Simulation summary

crystal & symmetry & functional & electron effective mass [m_e] \\
\hline
RbInS$_2$ & R-3m & GGA-PBEsol & 0.20 \\
Cs2PdH6 & Fm-3m & r²SCAN & 0.95 \\
ThOHI & R-3m & HSE06+D3(BJ) & 1.23 \\
CsAuHgTe2 & Cmme & HSE06 & 0.48 \\
Al$_3$InSi$_2$O$_{10}$ & Pnn2 & GGA-PBEsol & 0.41 \\
NaBaBi & F-43m & r²SCAN & 0.18 \\
CsK$_2$BiF$_6$ & R3 & r2SCAN+D3(BJ)-ATM & 1.56 \\
SrAg2Se2 & P-3m1 & GGA-PBEsol & 0.07 \\